{"compound": "TiWO4", "space_group": "P21, monoclinic", "method": "PBEsol", "calculated widest band gap in the vicinity of the Fermi level [eV]": 1.874, "calculated energy gap between occupied and unoccupied states [eV]": 0.030}
{"compound": "MgRb2CsBr5", "space_group": "Immm, orthorhombic", "method": "r2SCAN+D3(BJ)", "calculated widest band gap in the vicinity of the Fermi level [eV]": 4.548, "calculated energy gap between occupied and unoccupied states [eV]": 4.548}